{"compound": "WC-type ZrSe(11-20)", "system": "film 21.2 angstroms in thickness", "method": "LDA", "average DOS within approximately ±0.2 eV of the Fermi level [states/eV per atom]": 0.501}
{"compound": "Ti3Mo2Pt", "space_group": "Cmmm", "method": "EAM (force field)", "remark": "without LO-TO splitting", "top zone-centre optical mode [cm-1]": 276}
{"compound": "AlSb", "space_group": "Cm", "system": "(010) surface, 6.4 Å film", "method": "HISS", "remark": "doubtful: it includes the strain energy of another functional's geometry", "surface energy σ [J m⁻²]": 0.27}
{"compound": "Hf6PtSn", "space_group": "Pm-3, #200", "system": "neutral Sn-on-Pt antisite, 32-atom host supercell, chemical potentials taken from the elemental phases", "method": "r²SCAN+SOC", "remark": "doubtful: it includes the strain energy of another functional's geometry", "energy of formation [eV]": 0.69}
{"compound": "Mg5Rh6Si", "space_group": "Cmmm", "method": "SevenNet-0 (machine-learned potential)", "cell volume per atom [Å³/atom]": 14.7}
{"compound": "ordered Ga0.5Al0.5Te0.125Se0.875", "space_group": "P3m1, #156", "system": "Hg atom occupying a Ga lattice site (site 2 of 4), 1 in every 16 substituted", "method": "r²SCAN+D3(BJ)", "ΔE_sub [eV]": 1.55}
{"compound": "MoPt4(110)", "space_group": "I4/mmm, #139", "system": "film 5.8 angstroms in thickness", "method": "r²SCAN+SOC", "surface energy σ [J m⁻²]": 2.42}
{"compound": "Ru3Pd4", "space_group": "C2/m, #12", "method": "PET-MAD-S 1.6 (machine-learned potential)", "ΔH_f [eV atom⁻¹]": 0.14}
{"compound": "Pt8In", "space_group": "I4/mmm", "system": "(100) surface, 4.2 Å film", "method": "HSE06", "work function [eV]": 5.14}
{"compound": "MnFe7", "space_group": "Cmmm, #65", "method": "PBEsol", "cell volume per atom [Å³/atom]": 10.8}
{"compound": "TaWGe2Si2(110)", "space_group": "P4/mmm, #123", "system": "film 11.6 angstroms in thickness", "method": "optPBE-vdW", "computed band-gap energy [eV]": 0.00}
{"compound": "VWMo2Si8", "space_group": "Cmm2, #35", "method": "PBEsol", "average DOS within approximately ±0.4 eV of the Fermi level [states/eV per atom]": 0.266, "Hill shear modulus [GPa]": 167.1, "Hill-averaged Young's modulus [GPa]": 397.8, "Hill-averaged Poisson ratio": 0.190, "v_L (polycrystal) [km/s]": 7.974, "isotropic aggregate V_S [km/s]": 4.932}
{"compound": "platinum ditelluride", "space_group": "P-3m1, #164", "system": "Ag atom occupying a Pt lattice site, 1 in every 9 substituted", "method": "HSE06", "average DOS within approximately ±0.4 eV of the Fermi level [states/eV per atom]": 0.312}
{"compound": "ordered Mg0.75Zn0.25InAsSe", "space_group": "R3m, #160", "method": "SOGGA", "ZnInAsSe–MgInAsSe mixing energy (R3m endmembers as reference) [meV/atom]": 2.127}
{"compound": "HfRu3C", "space_group": "Pm-3m, #221", "system": "neutral Hf-on-Ru antisite, 40-atom supercell", "method": "r²SCAN", "mean radial displacement of the defect's first coordination shell (positive outward) [Å]": 0.061, "largest host-atom relaxation distance [Å]": 0.108}
{"compound": "NaZrS2", "space_group": "R-3m", "system": "(11-20) surface, 9.1 Å film", "method": "HSE06", "work function [eV]": 3.05}